First-principles data

The reaction O-H* + AlMe3 → O-AlMe2* + CH4 (first ligand exchange) on α-cristobalite SiO2(101) with 2.4 OSiMe3 and 2.4 OH per nm² (1.63 nm² cell) was studied in transition-state theory on rev-vdW-DF2//r2SCAN+rVV10 (remark: r2SCAN+rVV10 missed its lab check on barriers), where its log10 of the first-order rate constant in s⁻¹ for barrier crossing from the adsorbed state at 300 °C equals 8.2 and its log10 of the first-order rate constant in s⁻¹ for barrier crossing from the adsorbed state at 400 °C equals 8.7.

The removal of one surface atom as SiCl2(g) on initially bare Si(100), with buckled dimers (p(2×2)), after adsorbing 5.1 HCl per nm² (1.18 nm² cell) was studied in rev-vdW-DF2//r2SCAN+rVV10 (remark: not checked against measurements; a rebuilt layer, which a real surface needn't reach; an upper bound), where its ΔE_removal at the most favorable site found, with any ligands drawn from the surface equals 1.84 eV.

A Zn atom (bonded to 4 O at 1.94 to 2.04 Å) in amorphous In-Ga-Zn oxide (In:Ga:Zn = 2:1:3) (defect-free, quenched sample 4) was studied in LAK on r2SCAN geometries (remark: such values missed their lab check; a learned potential made the glass), where its ⁶⁷Zn quadrupole coupling C_Q (eQV_zz/h) equals -21.4 MHz.

The etch step H(g) → H (on the site's neighbour Si), with the surface's Si-Si parted (the first reaction of H• near the Ge-Si back bond of (*Ge)(*Si)(*SiF)GeF) on Si0.5Ge0.5(100)-(2×1), with one F on each dimer atom (near the site: one Si that starts bonded to Si at 2.34, Si at 2.37, Si at 2.37 and Ge at 2.40 Å, 1.22 nm² cell) was studied in HSE06-D3(BJ)//r2SCAN+rVV10 (remark: not checked against measurements; one random arrangement of the alloy), where its ΔE (separated reactants → product) equals -0.97 eV.

the (30-31)/[1-210] symmetric tilt GB in hcp Ru (pulled perpendicular to the grain boundary at 0 K with the cross-sectional lattice fixed, 60 sites, minimum width 2.7 Å, boundaries spaced 12 Å) was studied in DFT (PBEsol) (remark: not checked against measurements; a lower structure of the boundary may exist; the cell's two boundaries interact), where its Δσ_ideal/σ_ideal,bulk with the bulk reference loaded the same way in its primitive cell equals -36.4 %.

gaseous InMe2(OSiH3) (name: dimethyl(siloxo)indium) was studied in binary-encounter-Bethe (BEB) theory on Hartree-Fock orbitals with an ωB97M-V threshold (remark: this method missed its lab check), where its peak electron-impact total ionization cross section (TICS) equals 15.1 Å².

Within RPBE ΔSCF on r2SCAN+rVV10 geometries, a Zr atom (bonded to 4 N, and to Cu of the surface) of intact adsorbed Zr(NMe2)4 on bare Cu(111) (coverage 0.67 per nm²) (remark: not checked against measurements; less sure for a transition metal in a compound) is found to have a core-level Zr 3d5/2 binding-energy shift (relative to Zr bonded to 4 N in gaseous Zr(NMe2)4, after adding the adsorbate-free surface's work function) of -0.15 eV.

Within HISS, the Hf_Si point defect near the HfO2/Si(001) interface (2.7 Å into the Si from interface 2, the lower (001) face of Si against HfO2, at a site bonded to 4 Si) (remark: one site in one model; shallow levels aren't counted) is found to have a charge state of lowest formation energy with EF at the silicon valence band edge of 1 e and a q(EF = EC), Si of 0.00 e.

Within r2SCAN+rVV10, the 6-cation-layer rutile (P42/mnm) SnO2(110) slab in vacuum (p(2×1), clean surfaces, 1 Ge on Sn sites per 43 Å², dopants one cation layer below the surface) (remark: not checked against measurements) is found to have a solution energy (taking up rutile GeO2 and giving off rutile SnO2) of 0.517 eV per Ge and a doping-induced change in the vacuum level difference (dopant-side surface minus opposite surface) of 0.08 eV.

a Ga monomer on Al(111) was studied in DFT (PBEsol) (remark: the same calculation in r2SCAN+rVV10 missed its lab check on metal adatoms), where its atomic adsorption energy with respect to the isolated atom (negative means binding) equals -2.796 eV.

Within harmonic transition-state theory on optB88-vdW//rev-vdW-DF2, the reaction Rh(EtCp)(chd)* → Rh(EtCp)* + chd* on Rh(211) precovered with 7.9 O per nm² (1.78 nm² cell, chd: 1,3-cyclohexadiene) (remark: the same calculation in rev-vdW-DF2 missed its lab check on clean surfaces' barriers; the layer rearranges into a higher form than its reference, and a lower one may exist; may be too fast, as any rise to the separated fragments isn't counted) is found to have a base-10 logarithm of the reaction probability per incident gas molecule at 300 °C, if not blocked by the layer of 0.0.

Within HSE06 on r2SCAN geometries, Ag_Zn at the ISF on the (111) plane in ZnS (F-43m) (net charge -1 e) (remark: not checked against measurements) is found to have a dopant segregation energy at the site closest to the fault plane, taken from the side of the polar fault with the lower dopant energy, negative values meaning segregation is favored of 0.009 eV and a minimum segregation energy over sites near the planar fault, for the side of the polar fault on which the defect has the lower energy, negative if bound to the fault of -0.008 eV.

HfS2 (P-3m1) with V on 11.1% of the Hf sites (1.7×10²¹ cm⁻³) (bulk layered crystal, periodic array of neutral dopants, at the undoped r2SCAN+rVV10 lattice, no spin-orbit coupling) was studied in LAK on r2SCAN+rVV10 geometries (remark: not checked against measurements; the valence band edge is ill-defined), where its average energy of the spin-minority V d-derived level within the conduction band, referenced to the valence-band maximum equals 2.13 eV, its bottom of the V d level in the conduction band in the minority-spin channel, referenced to the valence band maximum equals 1.35 eV, its maximum energy of the minority-spin V d level within the conduction band above the VBM equals 3.32 eV, its occupancy of the minority-spin V d level in the conduction band equals 0.0 % and its V projection of the minority-spin V d-like band in the CB equals 55 %.

Ta substituting for Al (Ta_{Al}) in wurtzite AlN (charge -1, spin 3/2, about Cs symmetry, nucleus: Al with 4 N at 1.85 to 1.91 Å, 5.25 Å from the atom with the most spin) was studied in DD-PBE0 on HSE06 geometries (remark: sensitive to the k-mesh; the sign means little, as η is near 1), where its quadrupole coupling constant CQ(²⁷Al) equals 2.76 MHz.

Within HSE06 on r2SCAN geometries, a Zn atom (bonded to 4 O; 3.72 Å from the defect) at an O vacancy (charge 0; the missing O was bonded to 1 Ga and 2 Zn; nearest metals Zn at 1.6 Å, Zn at 1.6 Å, Ga at 2.4 Å, Zn at 2.7 Å and Zn at 2.8 Å) in amorphous Ga-Zn oxide (Ga:Zn = 1:5) (remark: such values missed their lab check; a learned potential made the glass) is found to have a ⁶⁷Zn quadrupole coupling C_Q (eQV_zz/h) of 27.2 MHz.

Within hybrid DFT (HSE06), interstitial O (O_{i}) in rock-salt MgO (net spin moment: 0 μB for charge 0, 1 μB for charge -1) (remark: one charge is never the lowest (negative U); from an extrapolated curve; such barriers missed their lab check, and real ones can be far lower) is found to have a Marcus barrier for electron capture in charge state 0 of 0.30 eV and a hole capture barrier from Marcus theory (initial charge state -1) of 0.26 eV.

A Ga atom (neighbours O at 1.75, 1.79 and 1.82 Å; nearest metal Ga at 2.84 Å; 2.15 Å from the defect) at an O vacancy (charge +2; the missing O was bonded to 2 Ga; nearest metals Ga at 2.2 Å, Ga at 2.7 Å, Ga at 2.9 Å, In at 3.4 Å and In at 3.5 Å) in amorphous In-Ga-O with In:Ga = 1:2 was studied in LAK on r2SCAN geometries (remark: such values missed their lab check; a learned potential made the glass), where its ⁷¹Ga quadrupolar coupling constant C_Q equals 62.0 MHz and its quadrupole asymmetry parameter η equals 0.48.

Within rev-vdW-DF2//r2SCAN+rVV10, the removal of one surface atom as ZrCl(g) on bare ZrN(100) following chlorine adsorption, 4.8 × 10¹⁴ cm⁻² Cl added (lateral cell area of 0.84 nm²) (remark: not checked against measurements; an upper bound) is found to have a ΔE_removal at the most favorable site found, with any ligands drawn from the surface of 8.60 eV.

Within LAK with a full core hole on r2SCAN geometries, an O atom (of a hydroxyl; neighbours Zn at 1.97 Å (which has 4 O), Zn at 2.07 Å (4 O), In at 2.34 Å (6 O); H at 0.993 Å; 0.99 Å from the defect) at interstitial H (charge +1; as a hydroxyl; nearest metals Zn at 2.3 Å, Zn at 2.4 Å, Zn at 2.5 Å, Zn at 2.6 Å and In at 2.8 Å) in amorphous In-Ga-Zn-O (In:Ga:Zn = 1:3:6) (1 eV smearing, energy calibration from the experimental ZnO peak position) (remark: such values missed their lab check; a learned potential made the glass; includes a lasting rearrangement of the glass) is found to have an O K-edge absorption onset at a cross section of 0.25 Mb of 533.61 eV, an E_centroid (O K-edge XAS, 528–548 eV) of 539.49 eV, a position of the 1st of 3 absorption peaks at the O K edge of 538.9 eV, an energy of the 2nd of 3 peaks in the O K-edge XANES of 544.3 eV and a position of the 3rd of 3 oxygen K-edge X-ray absorption peaks of 546.9 eV.

Within HISS, nitrogen on the oxygen site near the Al2O3/Al0.25Ga0.75N(0001) interface (a-Al2O3/Al0.25Ga0.75N(000-1) N-face, interface 2, 2.9 Å into the a-Al2O3, site bonded to 3 Al) (remark: one site in one model; the same calculation in HSE06 missed its lab check) is found to have a (0/-1) charge transition level above the VBM of Al0.25Ga0.75N of 2.40 eV.

Within LAK on r2SCAN geometries, an O atom (bonded to 4 Zn; 3.29 Å from the defect) at interstitial H (charge -1; as a hydroxyl; nearest metals Zn at 2.5 Å, Zn at 2.5 Å, Zn at 2.5 Å, Zn at 2.8 Å and Ga at 3.2 Å) in amorphous In-Ga-Zn oxide (In:Ga:Zn = 1:1:4) (remark: such values missed their lab check; a learned potential made the glass; it may ionize in a larger cell; metals trap two of the electrons, and in HSE06 such forms are almost never as stable as charge +1) is found to have a ¹⁷O quadrupolar coupling constant C_Q of -1.39 MHz.

He trapped at a vacancy of Al in CoAl (Pm-3m) (He next to 8 Co and 6 Al) was studied in r2SCAN+rVV10 on rescaled r2SCAN geometries (remark: not checked against measurements; run without spin, though r2SCAN would give the crystal moments), where its interstitial He–vacancy binding energy without zero-point correction (positive = attractive) equals 3.86 eV and its He–vacancy binding energy (relative to interstitial He, positive for attraction, with r2SCAN ZPE correction) equals 3.87 eV.

Within DFT (r2SCAN), Ce_Sn-doped Zn2SnO4 (P4122) at 12.5% site fraction, 1.5×10²¹ Ce/cm³ (neutral dopants on a regular lattice, r2SCAN cell of the dopant-free crystal, SOC off) (remark: not checked against measurements) is found to have a VBM shift upon doping, with host-core alignment of 0.002 eV, a valence-band-edge spectral weight after doping of 96 %, a Ce character of the VBM of 0.7 %, a change in CBM energy due to doping, with the host atom cores as reference of 0.204 eV, a spectral weight retained by the conduction band edge of 87 % and a fraction of the conduction band edge state on cerium of 1.9 %.

Interstitial chlorine atom at the 1/2⟨110⟩ edge dislocation in Ag (Fm-3m) (dislocation with b = 1/2⟨110⟩ lying along ⟨112⟩ in the (111) slip plane, defect–image distance 9.9 Å along the line) was studied in r2SCAN on PBEsol geometries (remark: this method missed its lab check), where its defect–dislocation interaction energy, with attraction counted as positive equals 1.57 eV.